Simulation summary

The (010) face of beta-AgGaO2 (3.5-Å-thick slab) was studied in EV93, where its E_vac − E_VBM equals 5.51 eV. The (100) face of Ca2CdSb2 [Cmc2_1, No. 36] (9.2-Å-thick slab) was studied in r²SCAN, where its E_vac − E_VBM equals 4.20 eV. The (100) face of BaMgBiF [P4/nmm, No. 129] (9.3-Å-thick slab) was studied in HSE06, where its E_vac − E_VBM equals 3.43 eV. The (11-20) face of GaAl4P2As3 [R3m, No. 160] (5.9-Å-thick slab) was studied in LDA, where its E_vac − E_VBM equals 5.60 eV.